H(ad) layer on Sc/Si-terminated ScSi(010) (cell edges c < a < b), 1.16 nm² surface supercell by harmonic free energies on r2SCAN+rVV10//rev-vdW-DF2 (remark: not checked against measurements; rough, and ignores reactions) => equilibrium surface density of the adlayer, 200 °C, 10 Pa H2 0.0 per nm², equilibrium surface density of the adlayer, 300 °C, 10 Pa H2 0.0 per nm², equilibrium surface density of the adlayer, 400 °C, 10 Pa H2 0.0 per nm²
an adlayer of PF3 on Co/Si-terminated CoSi2(110), 1.21 nm² cell by harmonic free energies on RPBE//rev-vdW-DF2 (remark: not checked against measurements; rough, and ignores reactions) => equilibrium surface density of the adlayer, 200 °C, 10 Pa PF3 0.0 per nm², equilibrium surface density of the adlayer, 300 °C, 10 Pa PF3 0.0 per nm², equilibrium surface density of the adlayer, 400 °C, 10 Pa PF3 0.0 per nm²
adsorbed layer of H atoms on Si-terminated Mo5Si3(110), 1.01 nm² surface supercell by harmonic free energies on optB88-vdW//rev-vdW-DF2 (remark: not checked against measurements; rough, and ignores reactions) => equilibrium surface density of the adlayer, 200 °C, 10 Pa H2 1.0 per nm², equilibrium surface density of the adlayer, 300 °C, 10 Pa H2 0.0 per nm², equilibrium surface density of the adlayer, 400 °C, 10 Pa H2 0.0 per nm²
H-covered Ti5Si3(0001) surface with Si/Ti termination (atomic H adlayer), 1.44 nm² surface supercell by harmonic free energies on rev-vdW-DF2 (remark: not checked against measurements; rough, and ignores reactions) => equilibrium surface density of the adlayer, 200 °C, 10 Pa H2 4.2 per nm², equilibrium surface density of the adlayer, 300 °C, 10 Pa H2 4.2 per nm², equilibrium surface density of the adlayer, 400 °C, 10 Pa H2 2.1 per nm²
adlayer of H atoms on Mo/Si-terminated t-MoSi2(110), 1.25 nm² surface supercell by harmonic free energies on RPBE//rev-vdW-DF2 (remark: not checked against measurements; rough, and ignores reactions) => equilibrium surface density of the adlayer, 200 °C, 10 Pa H2 0.0 per nm², equilibrium surface density of the adlayer, 300 °C, 10 Pa H2 0.0 per nm², equilibrium surface density of the adlayer, 400 °C, 10 Pa H2 0.0 per nm²
layer of surface-bound NO on (131)-oriented C54-TiSi2 with silicon–titanium termination (unit cell with a < b < c), 1.11 nm² surface supercell by harmonic free energies on optB88-vdW//rev-vdW-DF2 (remark: not checked against measurements; rough, and ignores reactions; a lower bound, as no denser layer was counted) => equilibrium surface density of the adlayer, 200 °C, 10 Pa NO 8.1 per nm², equilibrium surface density of the adlayer, 300 °C, 10 Pa NO 7.2 per nm², equilibrium surface density of the adlayer, 400 °C, 10 Pa NO 7.2 per nm²
layer of Zn adatoms on the (111) surface of Ni, 0.85 nm² surface supercell by harmonic free energies on optB88-vdW//rev-vdW-DF2 (remark: not checked against measurements; rough, and ignores reactions) => equilibrium coverage (300 °C, under 10 Pa of Zn) 14.2 per nm², equilibrium coverage (400 °C, under 10 Pa of Zn) 14.2 per nm²
AlF-covered Ir(111), 1.03 nm² surface supercell by harmonic free energies on optB88-vdW//rev-vdW-DF2 (remark: not checked against measurements; rough, and ignores reactions) => equilibrium surface density of the adlayer, 200 °C, 10 Pa AlF 13.6 per nm², equilibrium surface density of the adlayer, 300 °C, 10 Pa AlF 11.6 per nm², equilibrium surface density of the adlayer, 400 °C, 10 Pa AlF 11.6 per nm²
Si-terminated ZrSi2(021) surface with an adsorbed NO layer (lattice constants c < a < b), 0.92 nm² surface supercell by harmonic free energies on rev-vdW-DF2 (remark: not checked against measurements; rough, and ignores reactions; a lower bound, as no denser layer was counted) => equilibrium surface density of the adlayer, 200 °C, 10 Pa NO 10.9 per nm², equilibrium surface density of the adlayer, 300 °C, 10 Pa NO 9.8 per nm², equilibrium surface density of the adlayer, 400 °C, 10 Pa NO 8.7 per nm²
an adlayer of PF3 on Al-terminated RuAl(100), 1.07 nm² cell by harmonic free energies on r2SCAN+rVV10//rev-vdW-DF2 (remark: not checked against measurements; rough, and ignores reactions) => equilibrium surface density of the adlayer, 300 °C, 10 Pa PF3 1.9 per nm², equilibrium surface density of the adlayer, 400 °C, 10 Pa PF3 0.9 per nm²
layer of O adatoms on the (111) surface of Pt, 1.29 nm² surface supercell by harmonic free energies on rev-vdW-DF2 (remark: rough, and ignores reactions) => equilibrium surface density of the adlayer, 200 °C, 10 Pa O2 7.0 per nm², equilibrium surface density of the adlayer, 300 °C, 10 Pa O2 4.7 per nm², equilibrium surface density of the adlayer, 400 °C, 10 Pa O2 4.7 per nm²
adsorbed NH3 layer on Mo–N-terminated β-phase Mo2N(001), 1.08 nm² surface supercell by harmonic free energies on RPBE//rev-vdW-DF2 (remark: not checked against measurements; rough, and ignores reactions) => equilibrium surface density of the adlayer, 200 °C, 10 Pa NH3 0.0 per nm², equilibrium surface density of the adlayer, 300 °C, 10 Pa NH3 0.0 per nm², equilibrium surface density of the adlayer, 400 °C, 10 Pa NH3 0.0 per nm²
adsorbed layer of I atoms on Al-terminated NiAl(100), 1.0 nm² surface supercell by harmonic free energies on rev-vdW-DF2 (remark: not checked against measurements; rough, and ignores reactions) => equilibrium surface density of the adlayer, 200 °C, 10 Pa I2 7.0 per nm², equilibrium surface density of the adlayer, 300 °C, 10 Pa I2 7.0 per nm², equilibrium surface density of the adlayer, 400 °C, 10 Pa I2 7.0 per nm²
an adlayer of PF3 on Ru(0001), 1.02 nm² cell by harmonic free energies on optB88-vdW//rev-vdW-DF2 (remark: rough, and ignores reactions) => equilibrium surface density of the adlayer, 200 °C, 10 Pa PF3 3.9 per nm², equilibrium surface density of the adlayer, 300 °C, 10 Pa PF3 3.9 per nm², equilibrium surface density of the adlayer, 400 °C, 10 Pa PF3 3.9 per nm²